First-principles data

Formula & Space group & Case & Functional & Remark & Energy per atom referenced to the P3m1-ordered phase with 50% unlike pairs [meV atom⁻¹] \\
\hline
Ir2TeSeF2 & P3m1 & P3m1 order with 25% unlike pairs & PET-OMAD-S (machine-learned potential) & doubtful: it includes the strain energy of another functional's geometry & 362.6 \\